Task: estimate the r2SCAN on HSE06 geometries result for Ni on Mg's site in MgO (Fm-3m) (charge +1, spin 1/2, about D4h symmetry).
Answer: net spin on all the Mg atoms 0.01 electrons, net spin on all the Ni atoms 0.89 electrons and net spin on all the O atoms 0.10 electrons